{"compound": "gaseous bismuth trichloride (BiCl3)", "system": "Bi atom (bonded to 3 Cl), free molecule", "method": "PBEsol ΔSCF on r²SCAN+rVV10 geometries", "remark": "its lab check passed, but lacked some of these elements", "core-level Bi 4f7/2 binding-energy shift (relative to Bi bonded to 3 C in gaseous BiMe3) [eV]": 3.15}